Ca2BN2H in I4/mmm, No. 139
functional: r2SCAN0
formation energy per atom: -0.91 eV/atom

Mo2Pd in I4/mmm, No. 139, spin polarization neglected
functional: r2SCAN
formation energy per atom: 0.13 eV/atom

RbV3O8 in P21/m, No. 11
functional: r2SCAN+rVV10
formation energy per atom: -2.57 eV/atom

PbBi7V8O32 in P1, No. 1
functional: r2SCAN
formation energy per atom: -2.08 eV/atom